Calculated properties

Q: What does HSE06 give for Nb on Hf's site next to interstitial O in monoclinic HfO2 (space group P21/c) (charge -2, spin 1/2, about C1 symmetry, nucleus: O with 3 Hf at 2.14 to 2.21 Å and 1 Nb at 2.32 Å, 2.32 Å from the atom with the most spin)?
A: The isotropic hyperfine parameter a for ¹⁷O is -0.80 MHz, the ¹⁷O anisotropic HFCC A<sub>aniso</sub> (A∥ = A<sub>iso</sub> + 2A_aniso) is -2.16 MHz, the C<sub>Q</sub>(¹⁷O) is -0.79 MHz, the η<sub>EFG</sub> is 0.36, the Voronoi atomic spin population ρ is 0.023 electrons and the local p-channel spin population (PAW-sphere projection) is 0.004 electrons.

Q: What does HSE06 give for H<sub>i</sub>-Zr<sub>Al</sub> in corundum (alumina) (charge +1, spin 1/2, about C1 symmetry, nucleus: O with 1 H at 1.59 Å and 4 Al at 1.90 to 2.04 Å, 1.59 Å from the atom with the most spin) (remark: this charge is never the stable one)?
A: The isotropic hyperfine parameter a for ¹⁷O is -91.2 MHz, the ¹⁷O anisotropic HFCC A<sub>aniso</sub> (A∥ = A<sub>iso</sub> + 2A_aniso) is -27.0 MHz, the C<sub>Q</sub>(¹⁷O) is 1.66 MHz, the η<sub>EFG</sub> is 0.55, the Voronoi atomic spin population ρ is 0.158 electrons and the s-projected spin magnetization within the atom's PAW sphere is 0.011 electrons.

Task: estimate the HSE06 result for Cl<sub>O</sub>-Al<sub>Zr</sub> in monoclinic zirconia (charge +1, spin 1/2, on the O site with 3 Zr at a mean 2.09 Å, about C1 symmetry, nucleus: O with 1 Al at 1.97 Å and 3 Zr at 2.18 to 2.60 Å, 2.65 Å from the atom with the most spin) (remark: this charge is never the stable one).
Answer: isotropic hyperfine parameter a for ¹⁷O -9.34 MHz, ¹⁷O anisotropic HFCC A<sub>aniso</sub> (A∥ = A<sub>iso</sub> + 2A_aniso) -8.26 MHz, Voronoi atomic spin population ρ 0.046 electrons, s-projected spin magnetization within the atom's PAW sphere 0.002 electrons and local p-channel spin population (PAW-sphere projection) 0.042 electrons